Calculated properties

compound & space group & functional & remark & heat of formation [eV atom⁻¹] \\
\hline
ScCuSe2 & P3m1 & rMS-RPBEl & doubtful: it includes the strain energy of another functional's geometry & -1.06 \\